Chevrel-phase Mo3S4, Cr dopant on a Mo site, 1 in every 12 substituted / r2SCAN+rVV10 / substitution energy 0.5 eV
hexagonal HfZrCGe (space group P-6m2, hexagonal), neutral Ge-site vacancy (next to 6 Zr), supercell of 32 atoms / HSE / average DOS within approximately ±0.4 eV of the Fermi level 0.344 states/eV per atom
cubic ZrIrPdAl (space group F-43m, cubic) / OFR2 / mean atomic volume 16 A^3/atom
TiIr2Ga (space group I4/mmm) / r2SCAN+SOC / average DOS within approximately ±0.4 eV of the Fermi level 0.275 states/eV per atom
YH2Cl (space group P6/mmm), (11-20) surface, 7.6 Å film / r²SCAN / ionisation energy 5.5 eV
rhombohedral ordered SnS0.5Se0.5 (space group R3m, rhombohedral), In dopant on a Sn site (next to 3 S), 1 in every 14 substituted / LDA (remark: doubtful: it includes the strain energy of another functional's geometry) / substitution energy 0.0 eV
trigonal SnGe5 (space group P-3m1, trigonal) / WC (remark: doubtful) / average DOS within approximately ±0.4 eV of the Fermi level 0.138 states/eV per atom
monoclinic Sc2Ge2Se5(010) (space group Cm, monoclinic), 8.2 Å thick layer / HSE / surface energy γ 0.3 J/m²
tetragonal Au4InBiSb2 (space group I4/mmm, tetragonal), neutral Sb-site vacancy, supercell of 32 atoms / HSEsol / average DOS within approximately ±0.4 eV of the Fermi level 0.399 states/eV per atom
rutile-type silica, Ir dopant on a Si site, 1 in every 16 substituted / r²SCAN / net spin magnetic moment per cell 1 Bohr magnetons / max. atomic spin moment ms 0.517 Bohr magnetons
monoclinic Fe2CoPtNi8 (space group P2/m, monoclinic), Mn dopant on a Fe site, 1 in every 4 substituted / HISS / average DOS within approximately ±0.4 eV of the Fermi level 0.244 states/eV per atom / spin polarization ratio near the Fermi energy -30.70 % / net spin magnetic moment per cell 32.24 Bohr magnetons / max. atomic spin moment ms 4.033 Bohr magnetons
rhombohedral Mg3Ni2In2 (space group R-3m, rhombohedral) / GGA-PBEsol / formation enthalpy -0.2 eV atom⁻¹